Compound; Case; Method; Remark; r_max(Ru–Cl), adsorbate-internal bonds [Å]
RuCl2(CO)3 adsorbed on Ru/Si-terminated CsCl-type RuSi(110) precovered with 3.1 N(CH3)2 per nm²; A = 0.97 nm²; rev-vdW-DF2; the surface itself rearranges; 2.53